DFT results

ordered Hf0.5Zr0.5O2 (Pc, No. 7), Ti-Y pair (Ti_Hf–Y_Zr), an ordered alloy / HSE (remark: the host may rearrange around Ti_Hf–Y_Zr(+1); the host may rearrange around Ti_Hf(+2); the host may rearrange around Y_Zr(+1)) / binding energy (Fermi level at the host's own trapped hole's level, positive means attraction): 0.18 eV
monoclinic HfO2 (P21/c), Ta on Hf's site next to interstitial N / r²SCAN (remark: Ta_Hf–N_i(-2) can rearrange into a lower defect; Ta_Hf–N_i can rearrange into a lower defect; N_i(-3) can rearrange into a lower defect; the host may rearrange around N_i(-3); N_i can rearrange into a lower defect) / binding energy (Ta_Hf^1+ + N_i^3- → (Ta_Hf–N_i)^2-, positive means attraction): 1.06 eV